DFT results

ωB97X-D3(BJ) run on reactant-complex minimum on the gas-phase potential energy surface for the oxidative addition Mo(C6H6)(CO)2 + CH3OH → MoH(C6H6)(CH3O)(CO)2, singlet finished: S_rel (298 K, 1 bar, separated reactants as zero) = -155.3 J/(mol K), sum of Hirshfeld charges on the atoms of the first reactant = -0.18 e
ωB97X-D3(BJ) run on reactant complex of the gas-phase ligand exchange SiF4 + Si(CH3)3(N(CH3)2) → SiF3N(CH3)2 + SiF(CH3)3, singlet finished: S_rel (298 K, 1 bar, separated reactants as zero) = -194.8 J/(mol K), sum of Hirshfeld charges on the atoms of the first reactant = -0.28 e